First-principles data

We ran DFT-r2SCAN on TiRuNi₂Ge₂ [No. 99] and found that its density of states N(E) averaged over approximately EF ± 0.2 eV is 1.023 states/eV per atom, its isotropic shear modulus μ (Hill approximation) is 19.39 GPa, its polycrystalline Young's modulus (Hill) is 56.25 GPa, its C11 is 197.7 GPa, its C12 is 193.0 GPa and its C13 is 169.6 GPa.

When Zr₃NO [No. 148] is calculated with revTPSS, the density of states N(E) averaged over approximately EF ± 0.2 eV is 0.491 states/eV per atom.

We ran AM05 on Hf₂Pd₃Si₄ [No. 164] (with the lattice vectors of Hf₂Ni₃Si₄) and found that its density of states N(E) averaged over approximately EF ± 0.2 eV is 0.333 states/eV per atom.

We ran DFT-r2SCAN on Pt₅NiGeSi₂ [No. 119] and found that its density of states N(E) averaged over approximately EF ± 0.2 eV is 0.304 states/eV per atom.

We ran DFT-HSE06 on Ba₂SbGeAs [No. 11] (with the lattice vectors of Ba₂SbSnAs) (remark: doubtful) and found that its density of states N(E) averaged over approximately EF ± 0.2 eV is 0.062 states/eV per atom.

We ran revTPSS on Zr3N2 [R-3c] and found that its density of states N(E) averaged over approximately EF ± 0.2 eV is 0.444 states/eV per atom.

When Gd₃InO [No. 221] is calculated with DFT-r2SCAN, the density of states N(E) averaged over approximately EF ± 0.2 eV is 0.603 states/eV per atom, the electron spin polarization in an energy window around EF is 29.45 % and the highest spin moment of any atom is 6.997 μ_B.

We ran MS2 on ScIr₂Al [No. 225] (with the lattice vectors of ScIr₂Cd) and found that its density of states N(E) averaged over approximately EF ± 0.2 eV is 0.106 states/eV per atom.